First-principles data

Within r2SCAN+rVV10, N substituting for O at the 180° domain wall on (100) in ferroelectric orthorhombic (Pca2_1) Hf0.5Zr0.5O2 (with the tetragonal pattern reversed and the polar layers in register, cations ordered in planes that alternate along c, charge -1, defect at (0.25, 0.25, 0.25) of the non-polar parent's cell, 4-fold O site, one defect per 51 Å² of wall) (remark: not checked against measurements; a lower state, in which the wall leaves or distant rows reverse, isn't counted; uncorrected for its images' field, which can attract the wall) is found to have a binding energy to the wall (positive if they attract) of -0.021 eV.
Within r2SCAN on r2SCAN+rVV10 geometries, Mg substituting for Hf at the 180° domain wall on (010) in ferroelectric orthorhombic (Pca2_1) HfO2 (defect at (0, 0, 0) of the nonpolar prototype cell, charge state -2, one per 53 Å² of a Pbca-type wall that reverses the tetragonal pattern and keeps polar-layer registry) (remark: not checked against measurements; uncorrected for its images' field, which can attract the wall) is found to have a binding energy to the wall (positive if they attract) of 0.041 eV and a size of its energy difference between the two domains of 0.001 eV.
Within LDA on r2SCAN+rVV10 geometries, Nd substituting for Hf at the 180° domain wall on (010) in ferroelectric orthorhombic (Pca2_1) Hf0.5Zr0.5O2 (opposite sign of tetragonal distortion in the two domains, no polar-layer offset, local Pbca structure, cations layered along [001], defect of charge -1 at fractional coordinates (0, 0, 0) of the paraelectric parent, wall area 53 Å² per defect) (remark: not checked against measurements; uncorrected for its images' field, which can attract the wall) is found to have a binding energy to the wall (positive if they attract) of 0.057 eV and a size of its energy difference between the two domains of 0.000 eV.
Within LDA on r2SCAN+rVV10 geometries, (Y_Hf, V_O) defect pair at the 180° domain wall parallel to (100) in the polar orthorhombic Pca2₁ phase of Hf0.5Zr0.5O2 (tetragonal mode reversed, polar layers unshifted, cations ordered in alternating (001) planes, net defect charge +1, positions (0, 0, 0) and (0.25, -0.25, -0.25) in the non-polar parent unit cell, O site with CN = 3, 51 Å² of wall per defect pair) (remark: not checked against measurements; the defect changes its form as the wall passes; a layer can be half reversed, so the wall's places are only nominal; a lower state, in which the wall leaves or distant rows reverse, isn't counted; the wall slides freely from some places; the wall is held partway through a step, so it depends on the defects' spacing; uncorrected for its images' field, which can attract the wall) is found to have a binding energy to the wall (positive if they attract) of 0.858 eV.
Within PBEsol on r2SCAN+rVV10 geometries, Y_Al at the 180° (10-10) domain wall in wurtzite AlN (zigzag IDB*, defect charge 0 e, 1 defect/93 Å² of domain wall) (remark: not checked against measurements) is found to have a binding energy to the wall (positive if they attract) of 0.077 eV and a size of its energy difference between the two domains of 0.000 eV.
Within HSE06 on r2SCAN+rVV10 geometries, Sc in place of Al paired with Sc in place of Al at the 180° domain wall on (21-30) in wurtzite AlN (an IDB* with a kink every 2½ cells, whose step moves those kinks, charge 0, defect at (0.333, 0.667, 0) and (-0.667, 0.667, 0) of the non-polar parent's cell, one defect per 82 Å² of wall) (remark: not checked against measurements) is found to have a binding energy to the wall (positive if they attract) of 0.075 eV and a size of its energy difference between the two domains of 0.000 eV.
nitrogen on the oxygen sublattice at the 180-degree (11-20) domain wall in R3c-phase LiNbO3 (wall of Y type, charge -1, defect at (0.25, 0.625, 0.875) in the non-polar parent phase's rhombohedral cell, coverage of one defect per 82 Å² of wall) was studied in LDA on r2SCAN+rVV10 geometries (remark: not checked against measurements; the two domains differ here, though by symmetry they shouldn't; uncorrected for its images' field, which can attract the wall), where its binding energy to the wall (positive if they attract) equals 0.141 eV and its size of its energy difference between the two domains equals 0.025 eV.
Mg substituting for Al paired with O substituting for N at the 180° domain wall on (10-10) in wurtzite AlN (IDB* (zigzag) domain wall, defect charge 0, positions (0.333, 0.667, 0) and (-0.333, 0.333, 0) in units of the non-polar parent lattice vectors, 93 Å² of wall per defect) was studied in LDA on r2SCAN+rVV10 geometries (remark: not checked against measurements), where its binding energy to the wall (positive if they attract) equals 0.210 eV and its size of its energy difference between the two domains equals 0.000 eV.
Within r2SCAN on r2SCAN+rVV10 geometries, La substituting for Hf at the 180° domain wall on (010) in ferroelectric orthorhombic (Pca2_1) Hf0.5Zr0.5O2 (defect in charge state -1 at (0, 0, 0) of the nonpolar parent phase's cell, one per 53 Å² of wall, cations ordered in alternate (001) layers, tetragonal pattern conserved, polar layers in registry) (remark: not checked against measurements; the wall slides freely from some places; uncorrected for its images' field, which can attract the wall) is found to have a binding energy to the wall (positive if they attract) of 0.177 eV.
a vacancy of Pb paired with a vacancy of O at the 180° domain wall on (100) in tetragonal PbTiO3 (with a and b clamped to SrTiO3, charge 0, defect at (0, 0, 0) and (-0.5, -0.5, 0) of the non-polar parent's cell, one defect per 65 Å² of wall) was studied in r2SCAN+rVV10 (remark: not checked against measurements; the defect partly reverses its neighbours), where its binding energy to the wall (positive if they attract) equals 0.429 eV and its size of its energy difference between the two domains equals 0.001 eV.
N substituting for O at the 180° domain wall on (110) in ferroelectric orthorhombic (Pca2_1) HfO2 (with the tetragonal pattern reversed and the polar layers in register, charge -1, defect at (0.25, 0.75, 0.25) of the non-polar parent's cell, 3-fold O site, one defect per 73 Å² of wall) was studied in r2SCAN+rVV10 (remark: not checked against measurements; uncorrected for its images' field, which can attract the wall), where its binding energy to the wall (positive if they attract) equals -0.002 eV and its size of its energy difference between the two domains equals 0.001 eV.
Within PBEsol on r2SCAN+rVV10 geometries, C_N at the 180° (21-30) domain wall in wurtzite AlN (IDB* kinked at intervals of 2½ cells, wall step carried by those kinks, +2% equibiaxial strain normal to P, charge -1, areal defect density on the wall of 1 per 82 Å²) (remark: not checked against measurements; uncorrected for its images' field, which can attract the wall) is found to have a binding energy to the wall (positive if they attract) of 0.010 eV and a size of its energy difference between the two domains of 0.000 eV.
Within r2SCAN+rVV10, an O vacancy at the 180° domain wall on (010) in polar orthorhombic (Pca2₁) Hf0.5Zr0.5O2 (with the tetragonal pattern reversed and the polar layers in register, which is locally Pbca, cations ordered in planes that alternate along c, at +1% biaxial strain across the polar axis, charge +2, defect at (0.25, 0.25, 0.25) of the non-polar parent's cell, 4-fold O site, one defect per 53 Å² of wall) (remark: not checked against measurements; uncorrected for its images' field, which can attract the wall) is found to have a binding energy to the wall (positive if they attract) of 0.001 eV and a size of its energy difference between the two domains of 0.076 eV.
an O vacancy at the 180° domain wall on (100) in polar orthorhombic (Pca2₁) HfO2 (with the tetragonal pattern reversed and the polar layers in register, charge +1, defect at (0.25, 0.75, 0.25) of the non-polar parent's cell, 3-fold O site, one defect per 51 Å² of wall) was studied in r2SCAN+rVV10 (remark: not checked against measurements; the wall slides freely from some places; uncorrected for its images' field, which can attract the wall), where its binding energy to the wall (positive if they attract) equals 0.571 eV.
N substituting for O at the 180° domain wall on (010) in ferroelectric orthorhombic (Pca2_1) ZrO2 (locally Pbca, tetragonal mode reversed, no shift of the polar layers, q = -1, 3-coordinate O site, defect at (0.25, 0.75, 0.25) in the nonpolar parent cell, 54 Å² of wall per defect) was studied in PBEsol on r2SCAN+rVV10 geometries (remark: not checked against measurements; uncorrected for its images' field, which can attract the wall), where its binding energy to the wall (positive if they attract) equals 0.050 eV and its size of its energy difference between the two domains equals 0.000 eV.
Within r2SCAN on r2SCAN+rVV10 geometries, Gd substituting for Hf at the 180° domain wall on (110) in ferroelectric orthorhombic (Pca2_1) Hf0.5Zr0.5O2 (with the tetragonal pattern reversed and the polar layers in register, cations ordered in planes that alternate along c, charge -1, defect at (0.5, 0.5, 0) of the non-polar parent's cell, one defect per 74 Å² of wall) (remark: not checked against measurements; uncorrected for its images' field, which can attract the wall) is found to have a binding energy to the wall (positive if they attract) of 0.151 eV and a size of its energy difference between the two domains of 0.000 eV.